With r2SCAN+rVV10, we obtain for the reaction [CH3O3S]* + Ru(tmm)(CO)3 → [CH3O3S]Ru(tmm)(CO)2* + CO (Ru(tmm)(CO)3 = tricarbonyl(trimethylenemethane)ruthenium) at a full inhibitor layer of methanesulfonic acid (bound by MeSO3H + NH2* → CH3SO3* + NH3; 3.4 per nm²) on NH₂/NH-terminated amorphous Si₃N₄ (4.3 NH₂/nm², 4.3 NH/nm²) (1.16 nm² periodic slab model) (remark: not checked against measurements; its edge-sharing tetrahedra may be unusually reactive; one patch of a glass that a learned potential made; the slab has a lower form) a reaction energy with the products still adsorbed, referenced to the separated reactants of 0.97 eV and a ΔE_rxn (separated reactants → separated products) of 1.14 eV.
Calculations on the surface reaction MoO₂Br₂_ads → MoO₂Br_ads + Br_ads on Mo(110) with 10.7 × 10¹⁴ cm⁻² of preadsorbed O (periodic surface cell of 1.12 square nanometres) with RPBE//rev-vdW-DF2 (remark: this method puts whole depositions too far uphill; the layer rearranges into a higher form than its reference, and a lower one may exist; it may split as it lands; the layer has a lower arrangement that the search missed) yield a reaction energy at infinite separation of the adsorbed species of -0.59 eV.
With optB88-vdW//r2SCAN+rVV10, we obtain for the reaction Hthd → C11H19O2* + H* (by C-H scission; Hthd = 2,2,6,6-tetramethyl-3,5-heptanedione (enol)) on bare Cu(111) surface (1.48 nm² periodic slab model) (remark: not checked against measurements) a reaction energy with the products still adsorbed, referenced to the separated reactants of 0.08 eV.
With RPBE//rev-vdW-DF2, we obtain for the surface reaction SiIOC(CH₃)(CHC(CH₃)(O))(ads) → SiOC(CH₃)(CHC(CH₃)(O))(ads) + I(ads) on MnP-type RhSi(011) with Si termination (lattice parameters b < a < c) (remark: not checked against measurements) a reaction energy at infinite separation of the adsorbed species of 0.48 eV.
Calculations on the reaction Ir(acac)(CO)2* + O* → Ir(CH3C(O)CC(CH3)O)(CO)2* + OH* on Ir(211) (acac: acetylacetonate) with RPBE//rev-vdW-DF2 (remark: this method puts whole depositions too far uphill) yield a reaction energy at infinite separation of the adsorbed species of -0.30 eV.
With rev-vdW-DF2, we obtain for CH₂(ads) → CH(ads) + H(ads) on Al-terminated γ-TiAl(110) (remark: not checked against measurements) a reaction energy at infinite separation of the adsorbed species of -0.37 eV.
With RPBE//rev-vdW-DF2, we obtain for cleavage of CO₂* into CO* and O* on Ru(0001) with 5.9 CO per nm² preadsorbed (periodic surface cell of 1.02 square nanometres) (remark: not checked against measurements) a reaction energy at infinite separation of the adsorbed species of -1.39 eV.
With rev-vdW-DF2, we obtain for H atom transfer from adsorbed CH₂NH to the Si-terminated (112) surface of tetragonal MoSi₂, leaving CHNH* (remark: not checked against measurements) a reaction energy at infinite separation of the adsorbed species of 0.31 eV.
With optB88-vdW//rev-vdW-DF2, we obtain for the reaction Ti(CH3)Cl3* + SiCl3* → Ti(CH3)Cl2* + SiCl4* on Si-terminated C54-TiSi2(111) (remark: this method puts whole depositions too far uphill; a pose that displaces a surface atom is lower) a reaction energy at infinite separation of the adsorbed species of 1.01 eV.
Calculations on the etch step (*Si)2SiF2 + F(g) → (*Si)SiF3 + *Si• (F• breaking the Si-Si back bond; once the site has reacted with 1 F2) on Si(111) whose top-layer Si atoms each carry one F (in-plane supercell area: 1.15 nm2) with HSE06-D3(BJ)//r2SCAN+rVV10 with a CCSD(T) cluster correction (remark: not checked against measurements; an adsorbed atom starts beneath the surface; the path was followed in a higher electronic state) yield a reaction energy from the separated reactants to the product of -4.21 eV.
Calculations on the surface step Ta(CH₃O)₂* + H* ⟶ Ta(CH₃O)* + CH₃OH* on Al₃Ta(110) terminated by Al with r2SCAN+rVV10//rev-vdW-DF2 (remark: this method puts whole depositions too far uphill) yield a reaction energy at infinite separation of the adsorbed species of 1.03 eV.
With r2SCAN+rVV10//rev-vdW-DF2, we obtain for loss of one Cl atom from adsorbed Nb(CH₃)₃Cl to the surface, forming Nb(CH₃)₃* and Cl*, on Si-terminated NbSi₂(101̄2) (remark: this method puts whole depositions too far uphill; the surface itself rearranges) a reaction energy at infinite separation of the adsorbed species of -0.60 eV.
With optB88-vdW//r2SCAN+rVV10, we obtain for the reaction [Cl]* + Ru(EtCp)2 → EtCp* + [Cl]Ru(EtCp) (Ru(EtCp)2 = bis(ethylcyclopentadienyl)ruthenium) at a full inhibitor layer of dichlorodimethylsilane (bound by SiMe2Cl2 → SiC2H6Cl* + Cl*; 1.7 per nm²) on bare TiN(100) (1.78 nm² cell) (remark: not checked against measurements) a ΔE_rxn (separated reactants → separated products) of 2.90 eV.
With RPBE//rev-vdW-DF2, we obtain for the reaction Al(CH3CH(CH2)CH3)2(iPr-amd)* → Al(CH3CH(CH2)CH3)(iPr-amd)* + CH3CH(CH2)CH3* on Al-terminated θ-CuAl2(001) (iPr-amd: N,N'-diisopropylacetamidinate) (remark: this method puts whole depositions too far uphill) a reaction energy at infinite separation of the adsorbed species of 0.15 eV.
Calculations on breakdown of CCH₂OH already adsorbed on cobalt (0001) into CH₂C* and OH* with r2SCAN+rVV10//rev-vdW-DF2 (remark: not checked against measurements) yield a reaction energy at infinite separation of the adsorbed species of -1.17 eV.
Calculations on the reaction AlHCl2* → AlCl2* + H* on Al/Sc-terminated Al3Sc(111) with r2SCAN+rVV10//rev-vdW-DF2 (remark: this method puts whole depositions too far uphill) yield a reaction energy at infinite separation of the adsorbed species of -0.47 eV.